Simulation summary

1. CaTaN2 (space group R-3m), (10-14) surface: r²SCAN+rVV10 electron work function 1.93 eV
2. NdNiO3 (space group Pnma), (001) surface: DFT (r2SCAN) electron work function 5.73 eV
3. ZrPtSi (space group Pnma), (210) surface: DFT (r2SCAN) electron work function 4.32 eV
4. ScZrIr2 (space group P4/mmm), (311) surface: DFT (r2SCAN) electron work function 3.57 eV
5. LiHfCu4 (space group F-43m), (110) surface plane: DFT (r2SCAN) electron work function 4.26 eV
6. V4Mn2CoSi (space group R-3m), (01-18) surface plane: DFT (r2SCAN) electron work function 4.40 eV
7. Zr2Si3S (space group Cmcm), (010) surface: DFT (r2SCAN) electron work function 4.79 eV
8. Hf8In4N5 (space group R-3m), (0001) surface plane: DFT (r2SCAN) electron work function 3.95 eV
9. Zr30In5CBi18 (space group P-31m), (10-10) surface plane: DFT-PBEsol electron work function 4.06 eV
10. HfNbSi2SbSe (space group P4/nmm), (001) surface plane: DFT (r2SCAN) electron work function 4.87 eV
11. TaPt7 (space group P4/mmm), (201) surface plane: DFT (r2SCAN) electron work function 5.44 eV
12. TaIr4Ge (space group Cmmm), (010) surface plane: DFT (r2SCAN) electron work function 4.66 eV
13. Sr2Pt5B2 (space group P4/mmm), (101) surface plane: DFT (LDA) electron work function 3.45 eV
14. Zr6GeSi (space group P-4), (150) surface plane: DFT (r2SCAN) electron work function 3.53 eV
15. BaNb3O6 (space group Immm), (001) surface: DFT (r2SCAN) electron work function 2.21 eV
16. BaCuSi (space group P213), (100) surface plane: DFT-PBEsol electron work function 3.01 eV